- RbCuAu4 (space group P-6m2), (21-30) surface: r2SCAN meta-GGA specific surface energy 0.74 J/m²
- alpha-Sr3P2O8: HSE06, of the electrons alone, at long wavelengths optical refractive index 1.696, n_max − n_min 0.008
- Re2NiZn2TeO14 (space group P-31c, trigonal): HSE06 hybrid DFT calculated band gap including spin-orbit coupling 2.80 eV
- (100) Ag2Te2Se surface (space group R-3m, rhombohedral): r2SCAN+rVV10 work function Φ 5.18 eV
- Cu3PSe3S (space group Pmn21, orthorhombic): the study of doping limits (r2SCAN, against HSE06's band edges) p-type doping limit above the VBM -0.96 eV, n-type Fermi-level limit below E_C 0.69 eV
- VInI3 (space group Cmcm, orthorhombic): r2SCAN+U calculated minimum vertical gap between the valence and conduction bands 2.47 eV
- BiPbKTeO6 (space group P21, monoclinic): r2SCAN meta-GGA magnetic moment per atom 0.00 μB per atom
- Hf3Ni2Ge3 (space group Cmcm): r2SCAN meta-GGA G 86 GPa, Young's modulus (Y) 221 GPa
- (110) In8Ge7O28C surface (space group Pm, monoclinic): r2SCAN meta-GGA specific surface energy 1.09 J/m²
- In2BiTe4 (space group I4/m, tetragonal): r2SCAN+rVV10 bulk modulus K 20 GPa
- (001) Hf2ThN4 surface (space group Cmcm, orthorhombic): r2SCAN meta-GGA specific surface energy 1.69 J/m²
- majindeite (Mo3Mg2O8): r2SCAN+rVV10 G 84 GPa, Young's modulus (Y) 219 GPa